{"compound": "orthorhombic cobaltous chromate", "space_group": "No. 62", "method": "r2SCAN+U", "Co 3d electron count per atom (filled states)": 7.1, "occupied Co 3d band center relative to the valence band maximum [eV]": -2.87, "Cr 3d electron count per atom (filled states)": 3.9, "occupied Cr 3d band center relative to the valence band maximum [eV]": -4.69, "O 2p electron count per atom (filled states)": 4.8, "occupied O 2p band center relative to the valence band maximum [eV]": -3.35}
{"compound": "orthorhombic yttrium cadmium indium sulfide YCdInS4", "space_group": "No. 74", "method": "DFT (r2SCAN)", "S 3p electron count per atom (filled states)": 4.9, "occupied S 3p band center relative to the valence band maximum [eV]": -1.67}
{"compound": "monoclinic palladium platinum telluride Pd8PtTe2", "space_group": "No. 12", "method": "DFT (r2SCAN)", "Pd 4d electron count per atom (filled states)": 9.3, "centroid of the occupied Pd 4d PDOS (EF = 0) [eV]": -2.72, "Pt 5d electron count per atom (filled states)": 9.1, "centroid of the occupied Pt 5d PDOS (EF = 0) [eV]": -2.56, "Te 5s electron count per atom (filled states)": 1.7, "centroid of the occupied Te 5s PDOS (EF = 0) [eV]": -12.44}
{"compound": "Rb2TiHF7", "space_group": "P21/m", "method": "DFT (r2SCAN)", "Rb 4p electron count per atom (filled states)": 6.0, "occupied Rb 4p band center relative to the valence band maximum [eV]": -6.09, "Ti 3d electron count per atom (filled states)": 1.7, "occupied Ti 3d band center relative to the valence band maximum [eV]": -2.25, "H 1s electron count per atom (filled states)": 0.3, "occupied H 1s band center relative to the valence band maximum [eV]": -4.83}
{"compound": "monoclinic Ni2AsP", "space_group": "No. 14", "method": "DFT (r2SCAN)", "Ni 3d electron count per atom (filled states)": 8.8, "centroid of the occupied Ni 3d PDOS (EF = 0) [eV]": -2.55, "As 4s electron count per atom (filled states)": 1.7, "centroid of the occupied As 4s PDOS (EF = 0) [eV]": -11.65, "As 4p electron count per atom (filled states)": 3.6, "centroid of the occupied As 4p PDOS (EF = 0) [eV]": -4.39}
{"compound": "double perovskite BiYSr2O6", "method": "DFT (r2SCAN)", "O 2p electron count per atom (filled states)": 5.1, "occupied O 2p band center relative to the valence band maximum [eV]": -1.22}
{"compound": "cubic actinium uranium nitride AcUN3", "space_group": "No. 221", "method": "DFT (r2SCAN)", "Ac 6d electron count per atom (filled states)": 1.1, "occupied Ac 6d band center relative to the valence band maximum [eV]": -2.97, "Ac 5f electron count per atom (filled states)": 0.3, "occupied Ac 5f band center relative to the valence band maximum [eV]": -2.47, "U 6d electron count per atom (filled states)": 1.9, "occupied U 6d band center relative to the valence band maximum [eV]": -3.67}
{"compound": "tetragonal TiCu4ZnAl2 intermetallic", "space_group": "No. 141", "method": "DFT (r2SCAN)", "Al 3p electron count per atom (filled states)": 3.0, "centroid of the occupied Al 3p PDOS (EF = 0) [eV]": -3.72}
{"compound": "tetragonal Y3AuGa12 intermetallic", "space_group": "No. 123", "method": "DFT (r2SCAN)", "Ga 4p electron count per atom (filled states)": 1.9, "centroid of the occupied Ga 4p PDOS (EF = 0) [eV]": -3.61}
{"compound": "orthorhombic tantalum ruthenium germanide Ta3Ru4Ge", "space_group": "No. 47", "method": "DFT (r2SCAN)", "Ta 5d electron count per atom (filled states)": 3.8, "centroid of the occupied Ta 5d PDOS (EF = 0) [eV]": -3.69, "Ru 4d electron count per atom (filled states)": 7.3, "centroid of the occupied Ru 4d PDOS (EF = 0) [eV]": -3.40, "Ge 4s electron count per atom (filled states)": 1.4, "centroid of the occupied Ge 4s PDOS (EF = 0) [eV]": -9.94}
{"compound": "orthorhombic InGd2SbO7", "space_group": "No. 74", "method": "DFT (r2SCAN)", "O 2p electron count per atom (filled states)": 5.0, "occupied O 2p band center relative to the valence band maximum [eV]": -2.44}
{"compound": "orthorhombic cerium tin sulfide Ce2SnS5", "space_group": "No. 55", "method": "DFT (r2SCAN)", "S 3p electron count per atom (filled states)": 4.6, "centroid of the occupied S 3p PDOS (EF = 0) [eV]": -3.23}